formula; case; theory; remark; result
gaseous Se(OH)(OtBu); name: (tert-butoxo)(hydroxo)selenium; binary-encounter-Bethe (BEB) theory on Hartree-Fock orbitals with an ωB97M-V threshold; not checked against measurements; electron energy at the peak of the ionization cross section 78 eV
product complex of the gas-phase protolysis Ru(MeCp)2 + HI → Ru(MeCp)I + MeCpH; "singlet; MeCpH: 1-methylcyclopentadiene"; ωB97X-D3(BJ); -; "entropy at 298 K and 1 bar relative to the separated reactants -143.9 J/(mol K); total Hirshfeld charge on the first reactant's atoms 0.27 e"
aqueous cleavage of the Si-Si bond of SiH(OSiH3)2-SiH3 (a cluster model of silicon's native oxide) by water (helped by NH3); 3 additional explicit water molecules, 1 M etchant, associative mechanism; ωB97M-V/SMD//B3LYP-D4; this method missed its lab check; "gas-phase electronic part of the Gibbs energy barrier at 25 °C 7.1 kJ/mol; continuum solvation part of the Gibbs energy barrier at 25 °C -19.4 kJ/mol; zero-point part of the Gibbs energy barrier at 25 °C 3.7 kJ/mol; thermal enthalpy part of the Gibbs energy barrier at 25 °C -2.6 kJ/mol; entropic (-TΔS) part of the Gibbs energy barrier at 25 °C 62.8 kJ/mol"
hexagonal La₂O₃; (Zr_{La}–Al_{La}) defect complex, charge 0, spin 1/2, about Cs symmetry, nucleus: La with 7 O at 2.40 to 2.65 Å, 4.01 Å from the atom with the most spin, mean of 2 alike; HSE06; this charge is never the stable one; "net spin on the atom (in its Voronoi cell) 0.004 electrons; net d spin on the atom (in its PAW sphere) 0.002 electrons; net f spin on the atom (in its PAW sphere) 0.001 electrons"
reaction of WOF₄ with SiHCl₃ to form WO(SiCl₃)F₃ and HF in the gas phase; -; CCSD(T)//ωB97X-D3(BJ) (ωB97X-V for some structures); "not checked against measurements; its basis overbinds saddles with such heavy atoms, so the barrier is probably too low"; activation enthalpy at 298 K (from separated reactants, singlet path) 207.7 kJ/mol
N replacing O near the interface between an Al₂O₃ overlayer and GaN(0001); depth 2.7 Å in a-Al₂O₃ from interface 1 with the Ga face (0001) of GaN, site with 3 Al neighbours; HSE06; one site in one model; "net spin moment (charge state 0) 1 μB; length of the N atom's shortest bond, to Al (charge state 0) 1.868 Å; intrinsic atomic orbital (IAO) charge of the N atom (charge state 0) -0.74 e; largest Hirshfeld spin of one atom, on N (charge state 0) 0.76 μB"
Hf₀.₂₅Zr₀.₇₅O₂ in the tetragonal P42/nmc phase with 6.25% silicon substitution on the cation sublattice; zero pressure, one Zr₂₃Hf₇Si₂O₆₄ SQS; r2SCAN; "the same calculation in r2SCAN+rVV10 missed its lab check; the tetragonal cell is distorted, and is tetragonal only on average"; "mean static permittivity (at fixed strain) 38.0; lowest principal static permittivity (at fixed strain) 19.5; middle principal static permittivity (at fixed strain) 44.2; highest principal static permittivity (at fixed strain) 50.4"
Ge; (Ga_{Ge}–Al_{Ge}) defect complex, M_tot = 1 μ_B at q = -1, M_tot = 0 μ_B at q = -2; HISS; "the pair isn't bound at some charges; this method missed its lab check"; "transition level above valence band (-1/-2) 0.40 eV; transition level below conduction band (-1/-2) 0.66 eV"